Simulation summary

With r²SCAN+U, we obtain for orthorhombic TlPuTeO6 (Ima2) a NN Te–O separation of 1.90 Å, a NN Pu–O separation of 2.07 Å and a NN Tl–O separation of 2.76 Å.
Calculations on monoclinic Sr2AuAs2 (C2/m) with r²SCAN+rVV10 yield a shortest As–As bond length of 2.49 Å, a NN Au–As separation of 2.56 Å and a NN Sr–As separation of 3.10 Å.
With DFT (r2SCAN), we obtain for monoclinic Na3RhF7 (Cm) a NN Rh–F separation of 1.90 Å and a NN Na–F separation of 2.11 Å.
With DFT (r2SCAN), we obtain for orthorhombic AgInHfS4 (Imma) a NN Ag–S separation of 2.51 Å, a NN Hf–S separation of 2.56 Å and a NN In–S separation of 2.60 Å.
Calculations on C17H13CuN3O6 (C2) with r²SCAN+rVV10 yield a NN H–O separation of 0.98 Å, a NN H–C separation of 1.08 Å, a NN C–O separation of 1.24 Å, a NN N–O separation of 1.30 Å, a NN N–C separation of 1.34 Å and a shortest C–C bond length of 1.38 Å.
Calculations on orthorhombic ordered Hf0.5Ti0.5Ta7 (Cmmm) with DFT (r2SCAN) yield a shortest Ta–Ta bond length of 2.79 Å, a NN Hf–Ta separation of 2.87 Å and a NN Ti–Ta separation of 2.87 Å.
Calculations on CuMg2WO6 (P21/c) with r²SCAN+U yield a NN Cu–O separation of 1.85 Å, a NN W–O separation of 1.89 Å and a NN Mg–O separation of 2.03 Å.
With DFT (r2SCAN), we obtain for tetragonal EuRu2GeAs (I4mm) a NN Ru–As separation of 2.42 Å, a NN Ru–Ge separation of 2.43 Å and a NN Eu–As separation of 3.30 Å.
Calculations on tetragonal Ti4RhPd3 (P4/mmm) with DFT (r2SCAN) yield a NN Ti–Rh separation of 2.68 Å and a NN Ti–Pd separation of 2.77 Å.
Calculations on rhombohedral Ca3Ta4O12F2 (R-3m) with DFT (r2SCAN) yield a NN Ta–O separation of 1.97 Å and a NN Ca–F separation of 2.20 Å.
With DFT (r2SCAN), we obtain for monoclinic Mg6PdAu3 (P21/m) a NN Mg–Pd separation of 2.67 Å, a NN Mg–Au separation of 2.71 Å and a shortest Mg–Mg bond length of 2.92 Å.
Calculations on tetragonal LaMg11 (I41/amd) with DFT (r2SCAN) yield a shortest Mg–Mg bond length of 2.99 Å and a NN La–Mg separation of 3.76 Å.